rev-vdW-DF2 predicts that the bond scission N2H4(a) → NH2NH(a) + H(a) on Mo(321) with an ethylbenzene adlayer of 1.2 molecules/nm² (1.67 nm² cell, PhEt: ethylbenzene) (remark: this method missed its lab check on clean surfaces' barriers; the clean surface's cell may differ in width) has an energy of the transition state less that on the clean surface, both relative to the gas of 0.09 eV.